Simulation summary

formula, space group, case, functional, remark, result
surface reaction CH3N(C)CH2C(CH)O_ads → CH3N(C)CH2CO_ads + CH_ads over Ni(111), -, -, harmonic transition-state theory on RPBE//rev-vdW-DF2, -, "log10(k_1/s⁻¹), forward step, T = 200 °C 6.8; log10(k_1/s⁻¹), forward step, T = 300 °C 8.0; log10(k_1/s⁻¹), forward step, T = 400 °C 8.8; log10 of the backward rate constant in site⁻¹ s⁻¹ at 300 °C and unit coverages 6.3"
Si2N2O, Cmc21, "vacancy of O, in its lowest form at each charge", r2SCAN meta-GGA, the supercell may bias an open shell's anisotropy; not checked against measurements, "change in formation energy per unit tensile biaxial strain in the (001) plane for charge state -1 with the Fermi level at the valence band maximum 140 meV/%; first derivative of the defect formation energy with respect to tensile strain, [100] uniaxial stress, q = -1, Fermi level pinned at the top of the valence band 122 meV/%"
gaseous PH2(OH), -, name: hydroxyphosphine, ωB97M-V//ωB97X-D3(BJ), -, P 3p contribution to the hole orbital after ionisation without geometry relaxation 60 %; P 3s contribution to the hole orbital after ionisation without geometry relaxation 15 %; O 2p contribution to the hole orbital after ionisation without geometry relaxation 15 %; H 1s contribution to the hole orbital after ionisation without geometry relaxation 7 %; hole-orbital RMS radius (vertical ionisation) 1.5 angstrom
isolated neutral P–Bi atom pair, -, lowest electronic state found, scalar-relativistic r2SCAN, -, highest occupied molecular orbital energy at a separation of 0.3 Å -2.06 eV; highest occupied molecular orbital energy at a separation of 0.35 Å -2.09 eV; highest occupied molecular orbital energy at a separation of 0.4 Å -1.88 eV; highest occupied molecular orbital energy at a separation of 0.45 Å -2.59 eV; highest occupied molecular orbital energy at a separation of 0.5 Å -2.81 eV; highest occupied molecular orbital energy at a separation of 0.6 Å -2.83 eV
oxygen vacancy (V_O) in amorphous gallium zinc oxide with Ga:Zn = 5:1, -, 174-atom sample no. 1, DD-PBE0, a learned potential made the glass; not checked against measurements; corrected for the glass's own relaxation; a lower path may be missing, "percolation threshold energy for long-range hopping above the most stable site, charge state +2 2.01 eV"
"aqueous conversion of [Pb(C2H4NO2)(H2O)3]⁺ (roughly square pyramidal, singlet, ligand bound by 1 amine N and 1 carboxyl O) to [Pb(C2H4NO2)(H2O)2]⁺ (seesaw, singlet, ligand bound by 1 amine N and 1 carboxyl O)", -, "balanced by liquid water; ligand, in any protonation state: glycinate", ωB97M-V/SMD//B3LYP-D4 with no outer waters, not checked against measurements, standard Gibbs free energy change at 25 °C -7.5 kJ mol⁻¹
CuAu-ordered Ga0.5Al0.5As, P-4m2, "Al-site Au, an ordered alloy, in the growth that favours it most, with chemical potentials relative to the elements of 0 eV for Au and -1.17 eV for Al", r2SCAN with HSE06 band edges, the defect may not keep this charge in a larger cell; not checked against measurements, "formation energy (charge +2, Fermi level at VBM) 1.95 eV"
surface reaction HI* + F* → HF* + I* on the Ru(0001) surface, -, -, optB88-vdW//rev-vdW-DF2, the same calculation in rev-vdW-DF2 missed its lab check; a lower minimum lies just before the saddle; the top lies below the separated reactants or products, transition-state energy relative to the separately adsorbed reactants -0.14 eV
an O vacancy in amorphous In-Ga-Zn oxide (In:Ga:Zn = 2:1:2), -, 161-atom sample no. 2, r2SCAN + transition-state theory, a learned potential made the glass; not checked against measurements, "log10 of the defect diffusion coefficient in cm²/s at 100 °C, with the Fermi level at the CBM and trapping at charge 0 -19.1; log10 of the defect diffusion coefficient in cm²/s at 200 °C, with the Fermi level at the CBM and trapping at charge 0 -15.3; log10 of the defect diffusion coefficient in cm²/s at 300 °C, with the Fermi level at the CBM and trapping at charge 0 -12.9; log10 of the defect diffusion coefficient in cm²/s at 400 °C, with the Fermi level at the CBM and trapping at charge 0 -11.2"
gaseous POCl3, -, name: phosphoryl chloride, ωB97M-V//ωB97X-D3(BJ), -, E(cation//cation) − E(cation//neutral) -0.73 eV
gaseous GeH3(SiMe3)⁺, -, "doublet, cation of: (trimethylsilyl)germane", ωB97X-D3(BJ), -, zero-point energy 3.635 eV
tetragonal CuAl2 (copper dialuminide), I4/mcm, "titanium impurity atoms dissolved, rich limits set by the pure elements or spontaneous vacancies, ignoring other compounds", r2SCAN meta-GGA, this method missed its lab check, "equilibrium activation energy Q for diffusion via Al vacancies in the Cu-rich limit, measured from its lowest-energy site 1.74 eV; activation energy for Al-vacancy-mediated diffusion at equilibrium under Al-rich conditions, referenced to the most stable site 1.98 eV"
clean tungsten (110) surface, -, "tris(dimethylamino)(methyl)silane adsorbed, 1.13 nm² cell, gas at 10 Pa", transition-state theory on r2SCAN+rVV10, -, "log10 θ_eq of the intact molecule at 250 °C, neglecting reactions -0.1"
Cu substituting for Co at the coincidence interface of Si-terminated CoSi2(111) with β-Si3N4(0001), -, "one solute atom per 0.49 nm², matched at 4:1 surface cells, rotated by 0°, Si3N4 strained by -1.2% and -1.2%", DFT (PBEsol), "the same calculation in r2SCAN missed its lab check; an idealized interface, with no sites tried inside the Si3N4; the fracture surfaces are metastable", "Rice-Wang embrittlement energy per solute atom, signed negative for embrittlers and positive for cohesion enhancers, solute ending up on the CoSi2 fracture surface -0.13 eV"
clean (0001) face of Al2O3 in the alpha phase, -, "F atom (bonded to Al of the surface; one of 3 alike) of reacted NF3 (split into NO (with O from the slab, with no bond to the surface) and 3 × F (on Al)), coverage 0.73 per nm²", HSE06 ΔSCF on r2SCAN+rVV10 geometries, "its lab check passed, but had no case like this; other products may be lower", "E_B(F 1s) (adsorbate-free surface E_vac = 0, calibrated to one experimental line) 689.38 eV"
AlN(0001) with co-adsorbed H on surrounding sites, -, "reaction H2(g) + C2H5* → H* + C2H6(g) (exchange with a surface group; the molecule's H atom bonds to the surface group's C atom, and the rest of the molecule stays on the surface) at a surface Al atom, H on three top atoms in four, a neighbouring Al bears H, 1.00 nm² cell", r2SCAN+rVV10, the saddle covers only part of the step, "ZPE contribution to the surface reaction barrier E_a, referenced to the adsorbed reactant 0.01 eV; ΔZPE of the transition state relative to the separated reactants 0.11 eV"
adsorbate-free Co(0001), -, "surface Co atom (bonded to 9 Co, and to O of the adsorbate; 0.2 Å above the adsorbate-free surface's top heavy atom) beside intact adsorbed EtOH, coverage 1.19 per nm²", RPBE ΔSCF on r2SCAN+rVV10 geometries, about the mean of a spin-split line, Co 2p3/2 chemical shift referenced to the substrate's own Co 2p3/2 line -0.15 eV
isolated neutral S–Au atom pair, -, "lowest electronic state found, classical scattering by the repulsive part of the potential, by centre-of-mass energy", scalar-relativistic ωB97M-V, not checked against measurements, MTCS at 100 eV 4.08 Å²; MTCS at 300 eV 2.60 Å²; MTCS at 1000 eV 1.42 Å²; MTCS at 3000 eV 0.722 Å²
polar orthorhombic (Pca21) Hf0.5Zr0.5O2 with Ce on 12.5% of the cation sites, -, "(001) film at -2% biaxial strain, one quasi-random Hf14Zr14Ce4O64 cell, single domain, axis 1 the long one and 3 along the polarization as counted from fluorite", DFT (PBEsol), not checked against measurements, elastic stiffness coefficient c11 (Voigt notation) 409 GPa; elastic stiffness coefficient c22 (Voigt notation) 385 GPa; elastic stiffness coefficient c33 (Voigt notation) 406 GPa; elastic stiffness coefficient c23 (Voigt notation) 154 GPa; elastic stiffness coefficient c13 (Voigt notation) 147 GPa; elastic stiffness coefficient c12 (Voigt notation) 188 GPa
InAl7N8, Cm, "Na on In's site, an ordered alloy", r2SCAN meta-GGA, -, number of unpaired electrons (q = -1) 1; number of unpaired electrons (q = -2) 0.0
cubic Al3Zr (zirconium trialuminide), Pm-3m, N at an interstitial site, r2SCAN meta-GGA, not checked against measurements, "relative formation energy of N (most stable site = 0) under extreme Al-rich conditions, at which a native defect forms at no energy cost 0.38 eV; relative formation energy of N (most stable site = 0) under extreme Zr-rich conditions, at which a native defect forms at no energy cost 0.14 eV; relative formation energy of N (most stable site = 0) at chemical potentials midway between the two limits 0.00 eV"
a-SiBCN containing 8 at.% H (Si28B24N54C8H10 cell), -, "reaction Si-C + H2 → Si-H + H-C of one molecule with one Si-C bond, at one 1.96 Å bond picked as typical, with the attacked Si bonded to 3 N and 1 C, and the leaving C to 1 B and 3 Si at angles of 80°, 108° and 134° to the bond, at the transition state", r2SCAN+rVV10, the glass is a bond-switching model; other bonds change too, Bader charge on the attacked Si atom 3.01 e; net Bader charge on the departing C -2.50 e; partial charge (Bader) on the attacking H of the molecule -0.37 e; transferred-H Bader charge 0.08 e
cubic Rh (metallic rhodium), Fm-3m, "glide on (111) with slip vector 1/6[11-2], under 3% tensile strain along the plane's normal, counting the work against that constant stress", PBEsol on r2SCAN geometries, not checked against measurements, "unstable stacking energy, atoms relaxed only perpendicular to the fault plane 431 mJ/m²; generalised stacking fault energy at complete slip, with relaxation restricted to the normal direction 207 mJ/m²"
amorphous InGaZnO_x (In/Ga/Zn molar ratio 4/1/1), -, "In atom (bonded to 5 O; 3.45 Å from the defect) at an O vacancy (charge +2; the missing O was bonded to 3 In and 1 Zn; nearest metals Zn at 2.1 Å, In at 2.4 Å, In at 2.7 Å, In at 2.8 Å and Ga at 3.2 Å)", HSE06 on r2SCAN geometries, "such values missed their lab check, which had only other elements; a learned potential made the glass; includes a lasting rearrangement of the glass", ¹¹⁵In NQCC (C_Q) 226 MHz